First-principles data

HfO₂ (polar orthorhombic Pca2₁) doped with Sc on 12.5% of the cation sublattice and charge-balanced by vacancies on 3.12% of O sites, film orientation (111), biaxial strain -2%, alloy model: one Hf₂₈Sc₄O₆₂ SQS, domain state: single, tensor axes: 1 = long axis, 3 = P direction from the fluorite reference; r2SCAN+rVV10; clamped-ion piezoelectric constant e33 0.52 C/m²; internal-strain part of the piezoelectric constant e33 -1.47 C/m²; clamped-ion elastic constant C33 468 GPa
polar orthorhombic (Pca21) ZrO₂ with Ta on 12.5% of the cation sites and N on 6.25% of the anion sites, cell and ions relaxed to zero stress, single Zr₂₈Ta₄O₆₀N₄ SQS cell, single-domain state, 1 along the long axis, 3 along P measured from the fluorite phase; r2SCAN+rVV10; clamped-ion piezoelectric constant e33 0.65 C/m²; internal-strain part of the piezoelectric constant e33 -2.13 C/m²; clamped-ion elastic constant C33 440 GPa
wurtzite-type ZnO with lithium substituted on 4.17% and yttrium on 4.17% of the cation sites, fully relaxed, single Zn₄₄Li₂Y₂O₄₈ SQS, single domain; r2SCAN+rVV10; clamped-ion piezoelectric constant e33 -0.65 C/m²; internal-strain part of the piezoelectric constant e33 2.24 C/m²; clamped-ion elastic constant C33 297 GPa
wurtzite-type Al₀.₇₅Sc₀.₂₅N with zinc substituted on 2.08% and silicon on 2.08% of the cation sites, fully relaxed, single Al₃₄Sc₁₂SiZnN₄₈ SQS, single domain; r2SCAN+rVV10; clamped-ion piezoelectric constant e33 -0.53 C/m²; internal-strain part of the piezoelectric constant e33 2.67 C/m²; clamped-ion elastic constant C33 392 GPa
Lu/Ta co-substituted Pca2₁ ZrO₂ (Lu on 12.5% of cation sites, Ta on 12.5% of cation sites), cell and ions relaxed to zero stress, single Zr₂₄Lu₄Ta₄O₆₄ SQS cell, single-domain state, 1 along the long axis, 3 along P measured from the fluorite phase; r2SCAN+rVV10; clamped-ion piezoelectric constant e33 0.65 C/m²; internal-strain part of the piezoelectric constant e33 -2.32 C/m²; clamped-ion elastic constant C33 425 GPa
polar o-Hf₀.₅Zr₀.₅O₂ (Pca2_1) with a cation sublattice that is 12.5% V and 3.12% vacant, the vacancies compensating the V, cell and ions relaxed to zero stress, single Zr₁₄Hf₁₃V₄O₆₄ SQS cell, single-domain state, 1 along the long axis, 3 along P measured from the fluorite phase; r2SCAN+rVV10; clamped-ion piezoelectric constant e33 0.50 C/m²; internal-strain part of the piezoelectric constant e33 -3.15 C/m²; clamped-ion elastic constant C33 431 GPa
Hf₀.₅Zr₀.₅O₂ (polar orthorhombic Pca2₁) doped with Sc on 6.25% of the cation sublattice and charge-balanced by vacancies on 1.56% of O sites, film orientation (111), biaxial strain -3%, alloy model: one Hf₁₅Zr₁₅Sc₂O₆₃ SQS, domain state: single, tensor axes: 1 = long axis, 3 = P direction from the fluorite reference; r2SCAN+rVV10; clamped-ion piezoelectric constant e33 0.62 C/m²; internal-strain part of the piezoelectric constant e33 -2.71 C/m²; clamped-ion elastic constant C33 472 GPa
wurtzite-type AlN with strontium substituted on 4.17% and silicon on 4.17% of the cation sites, fully relaxed, single Al₄₄Sr₂Si₂N₄₈ SQS, single domain; r2SCAN+rVV10; clamped-ion piezoelectric constant e33 -0.45 C/m²; internal-strain part of the piezoelectric constant e33 1.94 C/m²; clamped-ion elastic constant C33 458 GPa
wurtzite Al0.67Sc0.33N with B on 16.7% of the cation sites, (0001) film at +3% biaxial strain, one quasi-random Al24Sc16B8N48 cell, single domain; r2SCAN+rVV10; clamped-ion piezoelectric constant e33 -0.29 C/m²; internal-strain part of the piezoelectric constant e33 3.38 C/m²; clamped-ion elastic constant C33 370 GPa
polar orthorhombic (Pca2_1) ZrO₂, Al on 3.12% of cation sites, Ga on 3.12% of cation sites, compensating O vacancies on 1.56% of O sites, cell and ions relaxed to zero stress, single Zr₃₀AlGaO₆₃ SQS cell, single-domain state, 1 along the long axis, 3 along P measured from the fluorite phase; r2SCAN+rVV10 (remark: functionals disagree widely); clamped-ion piezoelectric constant e33 0.58 C/m²; internal-strain part of the piezoelectric constant e33 -2.09 C/m²
wurtzite AlN with Mg on 25% of the cation sites and Zr on 25% of the cation sites, with the dopants filling whole columns along c, stress-free, Al24Mg12Zr12N48 cell, single domain; r2SCAN+rVV10; clamped-ion piezoelectric constant e33 -0.39 C/m²; internal-strain part of the piezoelectric constant e33 3.20 C/m²; clamped-ion elastic constant C33 359 GPa
wurtzite ZnO with 8.33% Be on the cation sublattice, (0001) film, ε_xx = ε_yy = +1%, single SQS cell (Zn₄₄Be₄O₄₈), single ferroelectric domain; r2SCAN+rVV10; clamped-ion piezoelectric constant e33 -0.64 C/m²; internal-strain part of the piezoelectric constant e33 2.07 C/m²; clamped-ion elastic constant C33 310 GPa
wurtzite-type AlN with zinc substituted on 4.17% and tin on 4.17% of the cation sites, fully relaxed, single Al₄₄Zn₂Sn₂N₄₈ SQS, single domain; r2SCAN+rVV10; clamped-ion piezoelectric constant e33 -0.46 C/m²; internal-strain part of the piezoelectric constant e33 1.95 C/m²; clamped-ion elastic constant C33 466 GPa
wurtzite-type AlN with magnesium substituted on 16.7% and hafnium on 16.7% of the cation sites, fully relaxed, single Al₃₂Mg₈Hf₈N₄₈ SQS, single domain; r2SCAN+rVV10; clamped-ion piezoelectric constant e33 -0.45 C/m²; internal-strain part of the piezoelectric constant e33 2.81 C/m²; clamped-ion elastic constant C33 397 GPa
polar orthorhombic (Pca21) Hf₀.₅Zr₀.₅O₂ with Ce on 6.25% of the cation sites, film orientation (001), biaxial strain +2%, alloy model: one Hf₁₅Zr₁₅Ce₂O₆₄ SQS, domain state: single, tensor axes: 1 = long axis, 3 = P direction from the fluorite reference; r2SCAN+rVV10; clamped-ion piezoelectric constant e33 0.60 C/m²; internal-strain part of the piezoelectric constant e33 -2.83 C/m²; clamped-ion elastic constant C33 412 GPa
Lu/Ta co-substituted Pca2₁ Hf₀.₅Zr₀.₅O₂ (Lu on 6.25% of cation sites, Ta on 6.25% of cation sites), cell and ions relaxed to zero stress, single Hf₁₄Zr₁₄Lu₂Ta₂O₆₄ SQS cell, single-domain state, 1 along the long axis, 3 along P measured from the fluorite phase; r2SCAN+rVV10; clamped-ion piezoelectric constant e33 0.64 C/m²; internal-strain part of the piezoelectric constant e33 -2.14 C/m²; clamped-ion elastic constant C33 438 GPa
wurtzite-type AlN with zinc substituted on 16.7% and hafnium on 16.7% of the cation sites, (0001) film, ε_xx = ε_yy = +3%, single SQS cell (Al₃₂Zn₈Hf₈N₄₈), single ferroelectric domain; r2SCAN+rVV10; clamped-ion piezoelectric constant e33 -0.39 C/m²; internal-strain part of the piezoelectric constant e33 3.43 C/m²; clamped-ion elastic constant C33 375 GPa
wurtzite-type AlN with magnesium substituted on 25% and hafnium on 25% of the cation sites, fully relaxed, single Al₂₄Mg₁₂Hf₁₂N₄₈ SQS, single domain; r2SCAN+rVV10; clamped-ion piezoelectric constant e33 -0.39 C/m²; internal-strain part of the piezoelectric constant e33 3.66 C/m²; clamped-ion elastic constant C33 362 GPa
polar orthorhombic (Pca21) Hf₀.₅Zr₀.₅O₂ with Ge on 6.25% of the cation sites, film orientation (111), biaxial strain -1%, alloy model: one Hf₁₅Zr₁₅Ge₂O₆₄ SQS, domain state: single, tensor axes: 1 = long axis, 3 = P direction from the fluorite reference; r2SCAN+rVV10; clamped-ion piezoelectric constant e33 0.59 C/m²; internal-strain part of the piezoelectric constant e33 -2.61 C/m²; clamped-ion elastic constant C33 458 GPa
wurtzite AlN with Sc on 16.7% of the cation sites, (0001) film at -3% biaxial strain, one quasi-random Al40Sc8N48 cell, single domain; r2SCAN+rVV10; clamped-ion piezoelectric constant e33 -0.67 C/m²; internal-strain part of the piezoelectric constant e33 1.88 C/m²; clamped-ion elastic constant C33 471 GPa
polar orthorhombic (Pca21) Hf0.5Zr0.5O2 with Si on 3.12% of the cation sites and uncompensated vacancies on 3.12% of the O sites, stress-free, one quasi-random Zr16Hf15SiO62 cell, single domain, axis 1 the long one and 3 along the polarization as counted from fluorite; r2SCAN+rVV10; clamped-ion piezoelectric constant e33 0.63 C/m²; internal-strain part of the piezoelectric constant e33 -1.90 C/m²; clamped-ion elastic constant C33 423 GPa
polar orthorhombic (Pca21) ZrO₂ with Ce on 6.25% of the cation sites, film orientation (111), biaxial strain -3%, alloy model: one Zr₃₀Ce₂O₆₄ SQS, domain state: single, tensor axes: 1 = long axis, 3 = P direction from the fluorite reference; r2SCAN+rVV10; clamped-ion piezoelectric constant e33 0.67 C/m²; internal-strain part of the piezoelectric constant e33 -3.62 C/m²; clamped-ion elastic constant C33 452 GPa
wurtzite AlN with 4.17% Sc on the cation sublattice, fully relaxed, single Al₄₆Sc₂N₄₈ SQS, single domain; r2SCAN+rVV10; clamped-ion piezoelectric constant e33 -0.45 C/m²; internal-strain part of the piezoelectric constant e33 2.05 C/m²; clamped-ion elastic constant C33 458 GPa
polar orthorhombic (Pca21) ZrO2 with Ba on 3.12% of the cation sites and compensating vacancies on 1.56% of the O sites, (111) film at -3% biaxial strain, one quasi-random Zr31BaO63 cell, single domain, axis 1 the long one and 3 along the polarization as counted from fluorite; r2SCAN+rVV10; clamped-ion piezoelectric constant e33 0.59 C/m²; internal-strain part of the piezoelectric constant e33 -3.49 C/m²; clamped-ion elastic constant C33 435 GPa